First-principles data

When LaAg5 (space group F-43m) is calculated with r²SCAN, the crystallographic density D_x is 9.170 g/cm3, the mean nearest-neighbour (NN) spacing is 2.935 Å, the cell length a is 7.890 Å and the mean La-site bond distance (CN = 16) is 3.309 Å.